Computed values

According to rev-vdW-DF2, the band of the umbrella of CH3 bonded to N (mixed with the antisymmetric deformation of CH3 bonded to N; 7 modes per cell) at the reacting site after the step Mg-O-H* + Hf(NMe2)4 → Mg-O-Hf(NMe2)3* + HNMe2 (earlier: MgCp2 binds at O-H and loses Cp as CpH, then H2O replaces the grafted group's Cp with OH, releasing CpH) on α-cristobalite SiO2(101) with 4.9 single silanols per nm² (1.6 nm² cell) (remark: not checked against measurements; the product may have lower forms) has an I_IR per cell (E ⊥ surface) of 3.0 km/mol.